Computed values

Ni3PdPt4Pb4 (I4mm), -1.5% biaxial strain in the (100) plane
functional: r2SCAN
lattice strain Δd/d0 of the (100) planes: 2.326 %

C18H10Cl2O2Se2 (P-1), at 4 GPa
functional: DD-RSH-CAM
calculated energy band gap: 2.20 eV

RuCo4Ga3 (P4/mmm)
functional: LDA
density of states within about 0.2 eV of the Fermi energy: 0.869 states/eV per atom
degree of spin polarisation around EF: 0.84 %
maximum spin magnetic moment on a single atom: 0.328 Bohr magnetons

Ge3Cl4Br2 (P-3m1)
functional: SCAN+rVV10
E_form: -0.83 eV per atom

NbMoSeTe3 (P-6m2)
functional: rev-vdW-DF2
volume: 24.6 Å^3/atom

W6Os7 (R-3m), on the lattice of W6Fe7
functional: PBEsol
density of states within about 0.4 eV of the Fermi energy: 0.644 states/eV per atom

HfTe (P4/nmm), +3.6% biaxial strain in the (001) plane
functional: HSE06+D3(BJ)
remark: doubtful: it relaxed to a cell whose proportions differ from the given one's by over 8%
density of states within about 0.2 eV of the Fermi energy: 0.348 states/eV per atom
average band velocity magnitude at EF: 3.623 10⁵ m/s
E_strained − E_unstrained: 36.49 meV atom⁻¹
mean in-plane stress σ∥ (positive = tensile): 7.450 GPa

Fe2Sb3 (R-3c)
functional: r2SCAN+rVV10
remark: doubtful
orbital magnetic moment of the most magnetic element: 0.098 Bohr magnetons

XeF4 (I4/m), at 4 GPa
functional: RS-DDH+SOC
calculated direct gap Eg,dir: 6.171 eV

ordered Hf2Fe2CuRhAl0.5In1.5 (Fmm2), +1% biaxial strain in the (001) plane
functional: CHGNet 0.3.0 (machine-learned potential)
volume: 15.8 Å^3/atom

ordered AlP0.4As0.4Sb0.2 (R3m)
functional: HSEsol
calculated direct gap Eg,dir: 1.435 eV

ordered Sn0.125Ge0.125Si0.75 (I-4), +2.4% biaxial strain in the (100) plane
functional: HSE06
calculated direct gap Eg,dir: 1.074 eV
hole effective mass (harmonic mean over directions): 0.179 mₑ
E_strained − E_unstrained: 12.03 meV atom⁻¹
mean in-plane stress σ∥ (positive = tensile): 3.576 GPa

SrAuAs (P63/mmc)
functional: HLE17
calculated energy band gap: 0.00 eV

cementite-type Ni3C
functional: vdW-DF-cx
remark: doubtful: it includes the strain energy of another functional's geometry
E_form: 0.03 eV per atom
lab value: Ni3C (R-3c): formation enthalpy 9 kcal/mol, or 0.098 eV/atom (298 K)

ZrCoSi (Pnma), +1.2% biaxial strain in the (010) plane
functional: SevenNet-0 (machine-learned potential)
volume: 15.0 Å^3/atom

Ga2Sc3N5 (C2/m), on the lattice of Ga2Al3N5
functional: HSE06
avg. NN distance rNN: 2.020 angstrom
mean distance between the scandium site and the 6 closest atoms: 2.069 angstrom

Sb2AuTe4 (P3m1)
functional: rev-vdW-DF2
volume: 31.3 Å^3/atom

ordered In0.25Sc0.75N (R3m), +3.6% biaxial strain in the (0001) plane
functional: SevenNet-l3i5 (machine-learned potential)
volume: 15.6 Å^3/atom

TiCr2RuC2 (P63/mmc)
functional: PBEsol
C33: 531.5 GPa
C44: 97.86 GPa
Poisson's ratio (Hill): 0.302
polycrystalline P-wave velocity: 7.808 km/s
polycrystalline shear wave velocity: 4.156 km/s
Debye temperature (elastic): 636.6 K

LaZnSi (P-6m2)
functional: r2SCAN
E_form: -0.72 eV per atom

SrCdYTaO6 (F-43m)
functional: SCAN+rVV10
hole effective mass (harmonic mean over directions): 0.603 mₑ

C6H6GaIO2 (P-1)
functional: HSE03
calculated direct gap Eg,dir: 4.081 eV

C2H6Se6 (P21/c)
functional: r2SCAN+D3(BJ)
average electron effective mass: 1.49 mₑ

V2N (I41/amd)
functional: MACE-MPA-0 (machine-learned potential)
C44: 57.92 GPa
Poisson's ratio (Hill): 0.354
polycrystalline P-wave velocity: 6.803 km/s
polycrystalline shear wave velocity: 3.230 km/s
Debye temperature (elastic): 491.6 K

NaBiTi2O6 (C2/m)
functional: AM05
total energy with respect to the C2/c structure: 0.350 meV atom⁻¹

MgPbZn4Te6 (P3m1)
functional: HSE06
calculated direct gap Eg,dir: 1.760 eV

CaLaAg (I4mm)
functional: WC
density of states within about 0.2 eV of the Fermi energy: 1.255 states/eV per atom
average band velocity magnitude at EF: 2.898 10⁵ m/s

Ga4P3As (I-42m)
functional: r2SCAN
strong-absorption onset (α = 10 μm⁻¹): 2.767 eV
optical reflectance for 589 nm light: 32.53 %
RI at 589 nm: 3.652
optical extinction coefficient at a wavelength of 589 nm: 0.094
RI at 193 nm: 1.519
optical extinction coefficient at a wavelength of 193 nm: 2.929

TlSe-type In0.5Ga0.5Se (I4/mcm), started as I4cm
functional: SCAN
remark: doubtful: it includes the strain energy of another functional's geometry
total energy with respect to the I4/mcm structure: -48.15 meV atom⁻¹

AuCd5Ga4 (R-3m), on the lattice of AuZn5Ga4
functional: SG4
density of states within about 0.2 eV of the Fermi energy: 0.295 states/eV per atom

Cs2KTiF6 (Fm-3m), -2.25% biaxial strain in the (111) plane
functional: MS-PBEl
calculated energy band gap: 0.00 eV

Na2H11PO8 (Pmn21), +3% uniaxial strain along [100]
functional: rVV10
calculated energy band gap: 4.92 eV